Simulation summary

Calculations on VPd$_6$In in P4/mmm (at 5 GPa) with MACE-MPA-0 (machine-learned potential) yield a volume of 15.2 Å³/atom.
With BLYP, we obtain for Ca$_2$Fe$_2$N$_3$ in C2/m (-2.4% uniaxial strain along [010]) a density of states within about 0.2 eV of the Fermi level of 0.624 states/eV per atom.